Calculated properties

F-transfer step from adsorbed BF2 to the Pt(111) surface, BF2* → BF* + F* by r2SCAN+rVV10//rev-vdW-DF2 (remark: the same calculation in rev-vdW-DF2 missed its lab check) -> Ea from the adsorbed reactant 1.31 eV
In-Ga-Zn oxide (amorphous, 1:3:6 metal atomic ratio), O atom (bonded to 4 Zn; 3.06 Å from the defect) at an O vacancy holding one H (charge -1; as H on metal; the missing O was bonded to 1 In, 1 Ga and 2 Zn; nearest metals Zn at 1.5 Å, Ga at 1.7 Å, Zn at 2.0 Å, In at 2.6 Å and Ga at 3.5 Å) by HSE06 on r2SCAN geometries (remark: such values missed their lab check; a learned potential made the glass; metals trap two of the electrons, and in HSE06 such forms are almost never as stable as charge +1) -> NQCC C_Q for ¹⁷O -0.85 MHz